crystal & system & functional & remark & result \\
\hline
a-In–Ga–Zn–O with cation ratio In:Ga:Zn = 1:4:1 & O atom (bonded to 1 In and 3 Ga at 1.92 to 2.20 Å), defect-free, melt-quenched sample 7 & r2SCAN with semicore states & such values missed their lab check; a learned potential made the glass & quadrupole coupling C_Q of ¹⁷O 2.49 MHz \\
amorphous Ga-Zn-O with Ga:Zn = 2:1 & O atom (bonded to 2 Ga at 1.79 to 1.83 Å), defect-free, melt-quenched sample 3 & r2SCAN with semicore states & such values missed their lab check; a learned potential made the glass & quadrupole coupling C_Q of ¹⁷O -5.62 MHz \\
a-In–Ga–Zn–O with cation ratio In:Ga:Zn = 2:3:1 & O atom (bonded to 1 In, 1 Ga and 1 Zn; 3.79 Å from the defect) at an O vacancy with one H 3.4 Å away (charge -1; as H on metal; the missing O was bonded to 2 In, 1 Ga and 1 Zn; the metals nearest to the vacant site are In at 1.5 Å, In at 1.8 Å, In at 2.6 Å, In at 2.8 Å and Ga at 3.4 Å) & HSE06 on r2SCAN geometries & such values missed their lab check; a learned potential made the glass; metals trap two of the electrons, and in HSE06 such forms are almost never as stable as charge +1 & quadrupole coupling C_Q of ¹⁷O -5.07 MHz \\
amorphous Ga-Zn-O with Ga:Zn = 1:5 & O atom (bonded to 4 Zn; 2.73 Å from the defect) at an O vacancy with one H 2.6 Å away (charge -1; as H on metal; the missing O was bonded to 1 Ga and 2 Zn; the metals nearest to the vacant site are Zn at 1.4 Å, Zn at 1.5 Å, Zn at 1.8 Å, Ga at 2.5 Å and Zn at 2.9 Å) & HSE06 on r2SCAN geometries & such values missed their lab check; a learned potential made the glass; it may ionize in a larger cell; metals trap two of the electrons, and in HSE06 such forms are almost never as stable as charge +1 & quadrupole coupling C_Q of ¹⁷O 3.63 MHz \\
a-In–Ga–Zn–O with cation ratio In:Ga:Zn = 4:1:1 & O atom (bonded to 4 In at 2.06 to 2.35 Å) (the lower in coupling of 2 such), defect-free, melt-quenched sample 5 & LAK on r2SCAN geometries & such values missed their lab check; a learned potential made the glass & quadrupole coupling C_Q of ¹⁷O -2.88 MHz \\
amorphous Ga-Zn-O with Ga:Zn = 5:1 & O atom (neighbours Ga at 1.82 Å (which has 4 O), Zn at 1.95 Å (4 O), Ga at 2.01 Å (4 O); 2.88 Å from the defect) at an O vacancy (charge 0; the missing O was bonded to 3 Ga; nearest metals Ga at 1.5 Å, Ga at 1.5 Å, Ga at 2.0 Å, Ga at 3.2 Å and Zn at 3.3 Å) & HSE06 on r2SCAN geometries & such values missed their lab check; a learned potential made the glass & quadrupole coupling C_Q of ¹⁷O 4.96 MHz; field-gradient asymmetry η 0.52 \\
a-In–Ga–Zn–O with cation ratio In:Ga:Zn = 3:2:1 & O atom (of a hydroxyl; neighbours Ga at 1.96 Å (which has 4 O), In at 2.17 Å (6 O); H at 0.973 Å; 0.97 Å from the defect) at interstitial H (charge -1; as a hydroxyl; nearest metals Ga at 2.5 Å, In at 2.6 Å, Zn at 2.6 Å, Zn at 3.0 Å and In at 3.1 Å) & LAK on r2SCAN geometries & such values missed their lab check; a learned potential made the glass; it may ionize in a larger cell; metals trap two of the electrons, and in HSE06 such forms are almost never as stable as charge +1; includes a lasting rearrangement of the glass & quadrupole coupling C_Q of ¹⁷O -6.53 MHz; field-gradient asymmetry η 0.58 \\
amorphous In-Zn oxide (In:Zn = 2:1) & O atom (bonded to 3 In and 1 Zn; 3.43 Å from the defect) at an O vacancy holding two H (charge +2; as one H on metal and a hydroxyl; the missing O was bonded to 3 In and 1 Zn; nearest metals In at 2.1 Å, In at 2.1 Å, In at 2.6 Å, Zn at 2.9 Å and In at 3.2 Å) & HSE06 on r2SCAN geometries & such values missed their lab check; a learned potential made the glass & quadrupole coupling C_Q of ¹⁷O 2.99 MHz \\